Compound, Symmetry, Case, Method, n(157 nm), Optical anisotropy Δn (157 nm)
BeOHF, Pmn2_1, "gap: G0W0, wavelength: 157, thickness: 500", "r²SCAN with independent particles and G0W0's gap, at 157 nm", 1.50, 0.058